Task: estimate the HSE06 result for PbHg₃SeTe₃ (R3m) (remark: doubtful: the gap is so narrow that the bands may be inverted).
Answer: average electron effective mass 0.10 mₑ

Task: estimate the rVV10 result for HfZr₂S₅Se (P3m1).
Answer: average electron effective mass 0.67 mₑ